Calculated properties

Experimentally, HgMn (Pm-3m) has an ordered moment of 3.7 μB (powder, for Mn, neutron diffraction). revPBE predicts that CsCl-type HgMn has an average DOS within approximately ±0.4 eV of the Fermi level of 0.572 states/eV per atom and a maximum local spin moment of 3.765 μB.